Q: What does HISS + transition-state theory with r2SCAN prefactors give for a-In-Ga-Zn-O (In:Ga:Zn = 1:1:2) containing an H_i defect (162-atom supercell, sample 2) (remark: a learned potential made the glass; the activation energy is too high, to judge by measurements)?
A: The base-10 logarithm of the defect diffusivity in cm²/s at 100 °C in the +1 charge state is -18.3, the base-10 logarithm of the defect diffusivity in cm²/s at 200 °C in the +1 charge state is -14.9, the base-10 logarithm of the defect diffusivity in cm²/s at 300 °C in the +1 charge state is -12.7 and the base-10 logarithm of the defect diffusivity in cm²/s at 400 °C in the +1 charge state is -11.2.

Q: What does PBE0-D3(BJ)/SMD//B3LYP-D4 with 12 explicit outer waters give for the aqueous equilibrium [Ga(C3H4N2)(H2O)5]³⁺ ⇌ [Ga(C3H4N2)(OH)(H2O)4]²⁺ + H⁺ (ligand, in any protonation state: pyrazole) (remark: the same calculation in ωB97M-V/SMD missed its lab check; the method's mean absolute error on like measurements is 2.2 log units)?
A: The negative base-10 logarithm of the acid dissociation constant at 25 °C is 1.2.

Task: estimate the rev-vdW-DF2//r2SCAN+rVV10 result for SiMe2(NMe2)2 adsorbed on α-cristobalite SiO2(101) with 4.9 Si-CH3 per nm² (coverage 0.61 per nm², intact) (remark: not checked against measurements).
Answer: adsorption energy E_ads (negative = exothermic) -0.43 eV

Q: What does DFT (PBEsol) give for the fcc Cu(111) / CsCl-type OsSi(110) junction (listed from the bottom up, matched at 18:8 surface cells, strained by up to 1.5%, close-packed rows parallel) (remark: the same calculation in r2SCAN missed its lab check; an idealized interface)?
A: The W_adh, OsSi on Cu is 2.93 J/m^2.

Q: What does DFT (r2SCAN) give for an O atom (bonded to 2 In and 1 Ga at 1.86 to 2.05 Å) in a-In–Ga–Zn–O with cation ratio In:Ga:Zn = 2:1:2 (defect-free quenched configuration #1) (remark: such values missed their lab check; a learned potential made the glass)?
A: The ¹⁷O quadrupolar coupling constant C_Q is 5.33 MHz and the quadrupole asymmetry parameter η is 0.43.

Task: estimate the CCSD(T)//ωB97X-D3(BJ) result for the gas-phase dissociative ionization e⁻ + ZrMeCl → ZrMe + Cl⁺ + 2 e⁻ (remark: not checked against measurements; a ground state's spin is unsure; spin-contaminated).
Answer: minimum energy thermochemically required for the reaction at 0 K 17.98 eV

Q: What does PBEsol ΔSCF on r2SCAN+rVV10 geometries give for a Hf atom (bonded to 4 Br, and to 4 Ru of the surface) of intact adsorbed HfBr4 on bare Ru(0001) (coverage 0.99 per nm²) (remark: its lab check passed, but had no case like this; its calibration, in a metal, may not carry over; less sure for a transition metal in a compound)?
A: The Hf 4f7/2 binding energy (referenced to the Fermi level, calibrated to one measured line) is 15.13 eV.

Task: estimate the scalar-relativistic LDA result for a system of two uncharged Zr atoms in free space (lowest unrestricted SCF solution located) (remark: unlike r2SCAN's).
Answer: N↑ − N↓ at 1.8 Å separation 2

Task: estimate the transition-state theory with Eckart tunneling on PW6B95-D3(BJ)//ωB97X-D3(BJ) result for the gas-phase reaction Hf(CH3O)3Cp + SiF(OH)(OSiH3)2 → Hf(OSiF(OSiH3)2)(CH3O)2Cp + CH3OH (second reactant: a molecular model of a silanol beside a fluoride; surface modeled: silica) (remark: not checked against measurements; overstated, as the saddle lies below the reactants).
Answer: log10 k at 100 °C (high-pressure limit, k in cm³ molecule⁻¹ s⁻¹) -12.7, log10 k at 200 °C (high-pressure limit, k in cm³ molecule⁻¹ s⁻¹) -14.0, log10 k at 300 °C (high-pressure limit, k in cm³ molecule⁻¹ s⁻¹) -14.7 and log10 k at 400 °C (high-pressure limit, k in cm³ molecule⁻¹ s⁻¹) -15.3

Q: What does r2SCAN+rVV10 give for one Sb atom on free-standing monolayer 1H-WS2 with one W vacancy (remark: not checked against measurements; assumes that the spin changes freely; leaving the opening costs more)?
A: The energy barrier for passing through the monolayer from its lowest-energy site is 2.51 eV.

Q: What does DD-PBE0 give for low-density amorphous InGaZnO4 (5.24 g/cm³) with one O atom replaced by N (at an O position whose bonds measured 1.81 and 1.85 Å to Ga and 2.01 Å to Zn before the defect was introduced) (remark: a learned potential made the glass; not checked against measurements, and a related check on crystals missed; a single hole may be bound too weakly; one site in one model; may include the glass's own relaxation; includes a lasting rearrangement of the glass)?
A: The (0/-1) acceptor level below the conduction band is 1.08 eV and the (0/-1) acceptor level above the valence band is 2.66 eV.

Task: estimate the PBEsol on HSE06 geometries result for Ti_Hf-Vac_O in monoclinic hafnium(IV) oxide (charge -2, spin 1, on the O site with 4 Hf at a mean 2.20 Å, about C1 symmetry, nucleus: Hf with 7 O at 2.07 to 2.26 Å, 3.39 Å from the atom with the most spin).
Answer: atomic spin population (Voronoi partitioning) 0.026 electrons

Task: estimate the r2SCAN-D4//ωB97X-D3(BJ) result for the gas-phase dissociative ionization e⁻ + Mo(NtBu)2F2 → Mo(NtBu)2F + F⁺ + 2 e⁻ (remark: not checked against measurements).
Answer: minimum energy thermochemically required for the reaction at 0 K 23.12 eV

Q: What does harmonic transition-state theory on rev-vdW-DF2 give for the splitting of surface-bound HBr into adsorbed bromine and hydrogen atoms on Si-terminated tetragonal WSi2(112) (remark: this method missed its lab check on barriers)?
A: The log10 of the forward rate constant in s⁻¹ at 200 °C is 12.3, the log10 of the forward rate constant in s⁻¹ at 300 °C is 12.2, the log10 of the forward rate constant in s⁻¹ at 400 °C is 12.2, the log10 kb (s⁻¹ per site, unit coverages) at 300 °C is -3.1 and the log10 of the reactive sticking coefficient at 300 °C is -0.2.

Task: estimate the HISS result for an O vacancy near the interface of amorphous Al2O3 on amorphous InGa3Zn2O8 (0.3 Å into the amorphous InGa3Zn2O8 from interface 1, at a site bonded to 1 Al + 1 Ga + 1 Zn) (remark: one site in one model; a metastable level in HSE06; not converged with the cell's size; the same calculation in HSE06 missed its lab check).
Answer: E(+1/0) − EV, with EV of amorphous InGa3Zn2O8 2.69 eV

Q: What does DFT (PBEsol) give for the antipolar Pbca phase of ZrO2 with La and Nb substituted on 12.5% and 12.5% of the cation sites, respectively (zero external stress, random alloy modelled by one Zr24La4Nb4O64 SQS) (remark: not checked against measurements)?
A: The calculated band-gap energy (counting any defect levels) is 2.74 eV.